DFT results

amorphous InGaZnO<sub>4</sub> quenched at 3 K/ps, O atom (neighbours Ga at 1.87 Å (which has 5 O), Zn at 2.05 Å (4 O), In at 2.14 Å (6 O), Zn at 2.17 Å (5 O); 3.65 Å from the defect) at interstitial H (charge -1; as H on metal; nearest metals In at 1.9 Å, Zn at 1.9 Å, Zn at 2.5 Å, In at 3.2 Å and In at 3.3 Å) by r2SCAN ΔSCF (remark: not checked against measurements; a learned potential made the glass; usually not the lowest form at this charge; includes a lasting rearrangement of the glass; without the cell's charged background, about 0.2 eV higher per unit of positive charge) => core-level O 1s binding-energy shift (relative to its element's mean in the defect-free film) -0.82 eV